First-principles data

When Mn5Sc3Ti4O16 (space group P1) is calculated with r2SCAN+U, the calculated smallest direct band-gap energy Eg,dir is 1.08 eV.